ScCe3Tl3S8 [No. 166]
functional: r2SCAN+rVV10
cell volume per atom: 28.1 Å^3/atom

NpCs3S4 [No. 65]
functional: r2SCAN+rVV10
cell volume per atom: 34.5 Å^3/atom